Crystal  Symmetry  Theory  Electron effective mass [m_e]
MgCd5S2Se4  P3m1  PBE+D3  0.12
TiHfSr2O6  Amm2  GGA-PBEsol  2.17
Zn2Hg2SnS5  Imm2  revTPSS  0.33
NbGaSr2O6  P4/mmm  AM05  0.39